Calculations on YScCSe [P6₃mc, #186] with r²SCAN+rVV10+SOC yield a density of states within about 0.2 eV of the Fermi level of 0.035 states/eV per atom.
With MS0, we obtain for LuMn2Sn2 [I4/mmm] (-4.5% biaxial strain in the (100) plane) (remark: not the ground state) a density of states within about 0.2 eV of the Fermi level of 0.711 states/eV per atom and a largest spin moment on one atom of 3.390 μB.
Calculations on Cu₃Ag₂Sn intermetallic [Amm2, #38] with BEEF-vdW yield a density of states within about 0.2 eV of the Fermi level of 0.298 states/eV per atom.
With BEEF-vdW, we obtain for CoCuAl₄ intermetallic [C2/m, #12] a density of states within about 0.2 eV of the Fermi level of 0.331 states/eV per atom.
Calculations on CdCu intermetallic [P4/mmm, #123] with PBEsol yield a density of states within about 0.2 eV of the Fermi level of 0.254 states/eV per atom and a mean Fermi velocity of 13.78 10⁵ m/s.
With r²SCAN, we obtain for Fe7Ni [Pmmm] (-0.75% biaxial strain in the (001) plane) a density of states within about 0.2 eV of the Fermi level of 0.538 states/eV per atom, a spin polarisation near the Fermi level of -50.70 %, a largest spin moment on one atom of 2.999 μB, an energy relative to the unstrained cell of 1.346 meV/atom and a mean in-plane stress, positive in tension of -2.561 GPa.
With rev-vdW-DF2, we obtain for LaAuAl intermetallic [P-6m2, #187] a density of states within about 0.2 eV of the Fermi level of 0.943 states/eV per atom and a mean Fermi velocity of 3.317 10⁵ m/s.
With HSE06, we obtain for cobalt boride (CoB) [I4₁/amd, #141] a density of states within about 0.2 eV of the Fermi level of 0.268 states/eV per atom, a shear modulus (Hill average) of 173.5 GPa, a Young's modulus (Hill average) of 443.3 GPa, an elastic constant C11 of 514.4 GPa, an elastic constant C12 of 227.3 GPa and an elastic constant C13 of 213.8 GPa.
With HSE06+D3(BJ), we obtain for Nb₂ZrSeTe₅ [P3m1, #156] (under biaxial strain of +2.4% in the (0001) plane) a density of states within about 0.2 eV of the Fermi level of 0.464 states/eV per atom.
Calculations on Ba2InSbP [P21/m] (at 0.5 GPa) with PBEsol yield a density of states within about 0.2 eV of the Fermi level of 0.472 states/eV per atom.
With r²SCAN+rVV10, we obtain for Ni₂AgSn intermetallic [Ama2, #40] (under 2 GPa pressure) a density of states within about 0.2 eV of the Fermi level of 0.600 states/eV per atom.
With HSE06, we obtain for ordered Mg₀.₈₇₅Zn₀.₁₂₅ [P-6m2, #187] (ε_[1-100] = -1%, uniaxial) (remark: doubtful) a density of states within about 0.2 eV of the Fermi level of 0.318 states/eV per atom.
Calculations on SrMg₂Cu₂ intermetallic [I4/mmm, #139] with rev-vdW-DF2 yield a density of states within about 0.2 eV of the Fermi level of 0.554 states/eV per atom.
With SOGGA11, we obtain for Nb₄W₅ intermetallic [C2/m, #12] a density of states within about 0.2 eV of the Fermi level of 0.512 states/eV per atom.
Calculations on francium mercury copper sulfide (FrHgCu₂S₂) [C2/m, #12] with BEEF-vdW yield a density of states within about 0.2 eV of the Fermi level of 0.681 states/eV per atom.
Calculations on ScHfSn intermetallic [P4/nmm, #129] with vdW-DF-C09 yield a density of states within about 0.2 eV of the Fermi level of 0.655 states/eV per atom.